Simulation summary

With PBEsol, we obtain for the (11$\bar{2}$0) surface of tungsten molybdenum nitride WMoN$_2$ (P3m1) (8.7-Å-thick slab) an average distance from each atom to its closest neighbor of 1.979 Å, a separation of the film's two opposite outermost atomic planes of 7.578 Å and a minimum interatomic distance of 1.921 Å.
Calculations on the (10$\bar{1}$0) surface of L11 CuNi (4.3-Å-thick slab) with PBEsol yield an average distance from each atom to its closest neighbor of 2.367 Å, a separation of the film's two opposite outermost atomic planes of 3.305 Å and a minimum interatomic distance of 2.338 Å.
With PBEsol, we obtain for the (100) surface of D022 titanium trialuminide (7.6-Å-thick slab) an average distance from each atom to its closest neighbor of 2.701 Å, a separation of the film's two opposite outermost atomic planes of 5.822 Å and a minimum interatomic distance of 2.685 Å.
With PBE, we obtain for the (110) surface of B2 RhAl (Pm-3m) (12.7 Å film) an average distance from each atom to its closest neighbor of 2.553 Å, a separation of the film's two opposite outermost atomic planes of 10.77 Å and a minimum interatomic distance of 2.500 Å.
With rVV10, we obtain for a free-standing 2D crystal of BN (boron nitride) (P$\bar{6}$m2) (N = 4 layers) an average distance from each atom to its closest neighbor of 1.455 Å, a z$_{max}$ − z$_{min}$ of the atomic positions of 9.943 Å and an average interlayer spacing of 3.314 Å.
Calculations on the (11$\bar{2}$0) surface of magnesium cadmium selenide MgCdSe$_2$ (R3m) (6.5-Å-thick slab) with r2SCAN yield an average distance from each atom to its closest neighbor of 2.546 Å, a separation of the film's two opposite outermost atomic planes of 4.652 Å and a minimum interatomic distance of 2.504 Å.
With LDA, we obtain for the (11$\bar{2}$0) surface of Se$_4$TeZn$_5$ (R3m) (8.0-Å-thick slab) an average distance from each atom to its closest neighbor of 2.392 Å, a separation of the film's two opposite outermost atomic planes of 6.993 Å and a minimum interatomic distance of 2.359 Å.
With LDA, we obtain for the (100) surface of Nb$_2$W$_2$Mo intermetallic (C2/m) (12.9-Å-thick slab) an average distance from each atom to its closest neighbor of 2.620 Å, a separation of the film's two opposite outermost atomic planes of 11.29 Å and a minimum interatomic distance of 2.523 Å.
Calculations on a (001) film of GeO2 (about 7 Å thick, with Ti for the outermost Ge) with PBE yield an average distance from each atom to its closest neighbor of 1.872 Å, a z$_{max}$ − z$_{min}$ of the atomic positions of 5.889 Å and a distance from a substituted site to the nearest host atom in the film of 1.845 Å.
With PBEsol, we obtain for the (010) surface of Au$_2$O$_3$ (gold(III) oxide) (Fdd2) (12.8-Å-thick slab) an average distance from each atom to its closest neighbor of 1.975 Å, a separation of the film's two opposite outermost atomic planes of 11.61 Å and a minimum interatomic distance of 1.947 Å.
With PBE, we obtain for the (11-20) surface of ZnSiN2 (R3m) (6.2 Å film) an average distance from each atom to its closest neighbor of 1.759 Å, a separation of the film's two opposite outermost atomic planes of 5.324 Å and a minimum interatomic distance of 1.647 Å.
With PBEsol, we obtain for the (11-20) surface of Al5P3As2 (R3m) (3.9 Å film) an average distance from each atom to its closest neighbor of 2.329 Å, a separation of the film's two opposite outermost atomic planes of 2.599 Å and a minimum interatomic distance of 2.293 Å.
With rev-vdW-DF2, we obtain for a free-standing 2D crystal of chromium tantalum selenide CrTaSe$_4$ (Pmn2$_1$) (1-layer-thick film) an average distance from each atom to its closest neighbor of 2.519 Å, a z$_{max}$ − z$_{min}$ of the atomic positions of 3.218 Å, a lattice parameter a of 3.487 Å and a b of 5.953 Å.
With PBE, we obtain for the (11$\bar{2}$0) surface of aluminum gallium magnesium oxide AlGaMgO$_4$ (R3m) (7.9-Å-thick slab) an average distance from each atom to its closest neighbor of 1.907 Å, a separation of the film's two opposite outermost atomic planes of 7.022 Å and a minimum interatomic distance of 1.825 Å.
With PBE+D3(BJ), we obtain for a sheet of Sn5S7Se3 (Cm) (1 layer) an average distance from each atom to its closest neighbor of 2.606 Å, a z$_{max}$ − z$_{min}$ of the atomic positions of 3.354 Å, a lattice parameter a of 3.720 Å and a b of 32.08 Å.
Calculations on the (110) surface of chalcopyrite AsGa$_2$P (9.8-Å-thick slab) with PBEsol yield an average distance from each atom to its closest neighbor of 2.363 Å, a separation of the film's two opposite outermost atomic planes of 8.349 Å and a minimum interatomic distance of 2.316 Å.